Simulation summary

[r2SCAN] Mn2TiVO6 (P-1): largest local spin magnetic moment μ_spin = 4.490 Bohr magnetons
[PBEsol] hcp Mg (P63/mmc), -2.4% biaxial strain in the (11-20) plane (remark: without LO-TO splitting): top zone-centre optical mode = 272 1/cm [lab value: unstrained Mg (hcp, P63/mmc): highest zone-centre phonon 7.23 THz (290 K, Γ3+ mode, from force-constant fit to measured phonon data)]
[PBE+D3(BJ)] ordered SnS₁.₅Se₀.₅ (P3m1), +2% biaxial strain in the (0001) plane, other dimensions held: calculated VBM–CBM gap = 0.89 eV
[PBE+D4] Cu₄In (P-6m2), on the lattice of Ag4In: density of electronic states g(E) within roughly 0.2 eV on either side of the Fermi level = 0.392 states/eV per atom
[PBEsol] LaNbSe₆, freestanding sheet (remark: doubtful): workfunction = 5.57 eV
[PBEsol] Sr₂HfTaO₆ (C2/m): average distance from the Ta site to its 6 nearest neighbors = 2.014 angstrom
[PBE+D3(BJ)] ordered In₀.₅Al₀.₅As₀.₅Sb₀.₅ (Pmm2), +3.6% uniaxial strain along [001]: energy relative to the unstrained structure = 5.586 meV/atom, tension-positive uniaxial stress = 1.887 GPa
[PBEsol] La₃GaN₄ (Pm-3m): density of electronic states g(E) within roughly 0.2 eV on either side of the Fermi level = 0.350 states/eV per atom, polycrystalline shear modulus in the Voigt-Reuss-Hill approximation = 43.59 GPa, Young's modulus (Voigt–Reuss–Hill average) = 117.7 GPa, elastic tensor component C11 = 168.1 GPa, elastic tensor component C12 = 111.5 GPa, elastic tensor component C44 = 58.26 GPa
[PBEsol] Co3Ni3P2As4 (Cm), +0.8% biaxial strain in the (010) plane: density of electronic states g(E) within roughly 0.4 eV on either side of the Fermi level = 0.472 states/eV per atom, energy relative to the unstrained structure = 1.078 meV/atom, mean biaxial stress (tension positive) = 1.757 GPa
[PBEsol] La₃Al₃N₂O₆ (Cm), -1.5% uniaxial strain along [010]: lattice constant a = 12.20 angstrom, length of lattice vector b = 5.758 angstrom, lattice parameter c = 7.177 angstrom, D_calc = 4.980 g/cm3, mean nearest-neighbour (NN) spacing = 1.910 angstrom, shortest La–neighbor distance in the first coordination shell = 2.299 angstrom
[rev-vdW-DF2] In₂VPO₈ (Amm2): volume per atom = 13.1 Å3/atom
[PBEsol] Fe₄PtNi₃ (P4/mmm), +2.25% shear strain between [001] and [110]: mean nearest-neighbour (NN) spacing = 2.477 angstrom, shortest Ni–neighbor distance in the first coordination shell = 2.461 angstrom, d_max from Ni to its first coordination shell = 2.609 angstrom